First-principles data

indium zinc vanadium fluoride InZnVF6 in P312, (11-20) face, 5.3 Å thin film
functional: HISS
highest spin magnetic moment among all atomic sites: 1.588 μB

Ag2PdCoF6 in P-1
functional: HSEsol
highest spin magnetic moment among all atomic sites: 2.676 μB

lanthanum molybdenum oxide La3MoO6 in R-3
functional: TM
remark: not the ground state
highest spin magnetic moment among all atomic sites: 2.370 μB

K2AcLaS4 in P2/m, Ba substituting for La, 1 in 4
functional: MS-PBEl
highest spin magnetic moment among all atomic sites: 0.074 μB

AgCrTiS4 in P2/m
functional: PBEsol
highest spin magnetic moment among all atomic sites: 2.531 μB

beryllium yttrium chromium sulfide BeY3CrS7 in P6_3
functional: MGGAC
remark: not the ground state
highest spin magnetic moment among all atomic sites: 2.964 μB

Mg2CrFeAl2O8 in Imm2
functional: HSE06
remark: not the ground state
highest spin magnetic moment among all atomic sites: 3.991 μB
mixing energy relative to MgFeAlO4 and MgCrAlO4 in the Imma structure: 2.113 meV atom⁻¹

orthorhombic perovskite CaRuO3 (001), 5.3 Å thin film
functional: r2SCAN
remark: doubtful: the result may have an error that comes from the set-up or the analysis
highest spin magnetic moment among all atomic sites: 1.134 μB

PuOF (100) in P4/nmm, 5.9 Å thin film
functional: HSE06
highest spin magnetic moment among all atomic sites: 4.335 μB

cesium manganese arsenide CsMnAs in P4/nmm, point defect Sb_Mn, 1 of 8 replaced
functional: PBEsol
highest spin magnetic moment among all atomic sites: 3.521 μB

haydeeite (MgH6Cu3O6Cl2)
functional: PBEsol
highest spin magnetic moment among all atomic sites: 0.630 μB

RbFeS2O8 in P-3
functional: LDA+U
remark: not the ground state
highest spin magnetic moment among all atomic sites: 4.199 μB

aluminum vanadium oxide Al2V2O7 in C2/c, (001) face, 4.8 Å thin film
functional: r²SCAN+D3(BJ)-ATM
highest spin magnetic moment among all atomic sites: 0.805 μB

vanadium tin selenide VSnSe4 in C2/m, two-dimensional crystal, 1 layer thick
functional: HSE06+D3(BJ)
highest spin magnetic moment among all atomic sites: 1.598 μB

Ti5V3C2N2 (010) in Cm, 6.8 Å thin film
functional: SOGGA
remark: doubtful: differences from other cells or methods may come from unequal k-meshes, smearings or other settings
highest spin magnetic moment among all atomic sites: 0.867 μB

WCoPt2 intermetallic in I4/mmm, (100) face, 5.7 Å thin film
functional: HSE06
highest spin magnetic moment among all atomic sites: 2.085 μB

francium zinc telluride Fr2ZnTe2 in C2/c, point defect H_i×, 30-atom supercell
functional: HSE06
remark: doubtful
highest spin magnetic moment among all atomic sites: 0.740 μB

Hf2VSnS8 in P2/m
functional: r2SCAN
highest spin magnetic moment among all atomic sites: 1.089 μB

Mg4MnSTe4 (100) in I-4, 4.9 Å thin film
functional: PBEsol
highest spin magnetic moment among all atomic sites: 4.297 μB

LiH2N, point defect V_H× in a sheet, 48-atom supercell
functional: HSE06
remark: doubtful: the result may have an error that comes from the set-up or the analysis
highest spin magnetic moment among all atomic sites: 0.284 μB

potassium lithium manganese chloride KLiMnCl6 in P312, (11-20) face, 9.3 Å thin film
functional: r²SCAN+rVV10
highest spin magnetic moment among all atomic sites: 3.000 μB

Cs2IrF2Br4 in C2/m
functional: vdW-DF-C09
highest spin magnetic moment among all atomic sites: 0.612 μB

M-YTaO4, point defect As_O (3-fold site), 1 of 16 replaced
functional: r2SCAN
remark: doubtful: differences from other cells or methods may come from unequal k-meshes, smearings or other settings
highest spin magnetic moment among all atomic sites: 0.323 μB

SnCr2Te4 in I41/amd
functional: r²SCAN+rVV10
remark: doubtful: the moment doesn't fit the electron count, so bands are partly filled on this k-mesh
highest spin magnetic moment among all atomic sites: 3.518 μB